First-principles data

crystal  space group  system  method  result
Mo1 Re3 Se2 Te6  P3m1  -  SCAN  density of states within about 0.4 eV of the Fermi energy 0.479 states/eV per atom; near-EF spin polarization 31.80 %; largest on-site spin moment 0.921 Bohr magnetons
ZrPd2Al  Immm  -  DFT-HSE06  density of states within about 0.4 eV of the Fermi energy 0.457 states/eV per atom
Ge2 Mo2 Si1 Ti3 W1  Amm2  -  TPSS  density of states within about 0.4 eV of the Fermi energy 0.755 states/eV per atom; mixing energy relative to Ti3Mo3Ge2Si and Ti3W3Ge2Si in the P-62m structure -0.873 meV/atom
O8 Pd3  R-3  keeping the Ni3O8 lattice  DFT-HSE06  density of states within about 0.4 eV of the Fermi energy 0.314 states/eV per atom
Al2 Co2 Si1  C2/m  -  DFT-HSE06  density of states within about 0.4 eV of the Fermi energy 0.418 states/eV per atom
Hg2 Mg2 Ni1 Rh1  C2  -  DFT-r2SCAN  density of states within about 0.4 eV of the Fermi energy 0.413 states/eV per atom; Hill shear modulus 42.44 GPa; Young's modulus (Voigt–Reuss–Hill average) 109.7 GPa; maximum phonon frequency at Γ (simulation cell) 313.9 1/cm; mixing energy relative to Mg4RhNi and Hg4RhNi in the I422 structure -69.58 meV/atom; ν_VRH 0.292
Pt1 V1  P4/nmm  -  DFT-HSE06  density of states within about 0.4 eV of the Fermi energy 0.561 states/eV per atom; maximum phonon frequency at Γ (simulation cell) 305.8 1/cm
Cd1 O1  Fm-3m  -  rVV10  density of states within about 0.4 eV of the Fermi energy 0.330 states/eV per atom; maximum phonon frequency at Γ (simulation cell) 393.7 1/cm
NbTeSe4  C2/c  -  rVV10  density of states within about 0.4 eV of the Fermi energy 0.540 states/eV per atom; maximum phonon frequency at Γ (simulation cell) 248.3 1/cm
Al3 La1  R-3m  -  DFT-r2SCAN  density of states within about 0.4 eV of the Fermi energy 0.524 states/eV per atom; energy relative to the P63/mmc phase 60.86 meV/atom
NbB  P21/m  -  DFT-r2SCAN  density of states within about 0.4 eV of the Fermi energy 0.234 states/eV per atom
TiPd  P4/mmm  -  DFT-HSE06  density of states within about 0.4 eV of the Fermi energy 0.809 states/eV per atom; maximum phonon frequency at Γ (simulation cell) 248.9 1/cm
ordered Sr0.5Ca0.5Sb2  P-1  under biaxial strain of -0.5% in the (001) plane  r²SCAN+rVV10  density of states within about 0.4 eV of the Fermi energy 0.253 states/eV per atom; E_strain 0.358 meV/atom; direction-averaged in-plane stress σip (positive for tension) -0.431 GPa
S8 Ta1 V2 W1  P3m1  -  r²SCAN+D3(BJ)  density of states within about 0.4 eV of the Fermi energy 0.263 states/eV per atom; near-EF spin polarization -33.96 %; largest on-site spin moment 0.978 Bohr magnetons
ordered Sr0.5Ca1.5Bi3  C2  -  DFT-r2SCAN  density of states within about 0.4 eV of the Fermi energy 0.391 states/eV per atom; Hill shear modulus 15.98 GPa; Young's modulus (Voigt–Reuss–Hill average) 42.30 GPa; maximum phonon frequency at Γ (simulation cell) 167.8 1/cm; mixing energy relative to Ca2Bi3 and Sr2Bi3 in the Immm structure 4.439 meV/atom; ν_VRH 0.324
B2 LuZn  -  -  HISS  density of states within about 0.4 eV of the Fermi energy 0.489 states/eV per atom; maximum phonon frequency at Γ (simulation cell) 146.2 1/cm
ordered Al0.5Ga0.5  Cm  -  vdW-DF3-opt2  density of states within about 0.4 eV of the Fermi energy 0.275 states/eV per atom
Ru1 Ta2  Fmmm  -  DFT-PBEsol  density of states within about 0.4 eV of the Fermi energy 0.797 states/eV per atom
Al1 Co2 Ni1 Pt1 Si1  I212121  -  DFT-PBEsol  density of states within about 0.4 eV of the Fermi energy 0.998 states/eV per atom; maximum phonon frequency at Γ (simulation cell) 436.0 1/cm; mixing energy relative to Co2PtNiSi2 and Co2PtNiAl2 in the P-4m2 structure -8.940 meV/atom
Ge1 In5  P2/m  -  DFT-r2SCAN  density of states within about 0.4 eV of the Fermi energy 0.433 states/eV per atom
Nb1 S1 Se1  Pm  -  r²SCAN+D3(BJ)  density of states within about 0.4 eV of the Fermi energy 0.659 states/eV per atom; maximum phonon frequency at Γ (simulation cell) 357.3 1/cm
Hf1 Pt10 Ta1  C2/m  -3% biaxial (001) strain at constant perpendicular cell length  DFT-HSE06  density of states within about 0.4 eV of the Fermi energy 0.528 states/eV per atom; E_strain 53.23 meV/atom; direction-averaged in-plane stress σip (positive for tension) -19.88 GPa
Pb5 Se7  C2/m  keeping the Sn5Se7 lattice  DFT (LDA)  density of states within about 0.4 eV of the Fermi energy 0.472 states/eV per atom
Sc1 Si1 V1  P4/nmm  -  r²SCAN+D3(BJ)  density of states within about 0.4 eV of the Fermi energy 0.619 states/eV per atom; near-EF spin polarization 8.23 %; largest on-site spin moment 0.222 Bohr magnetons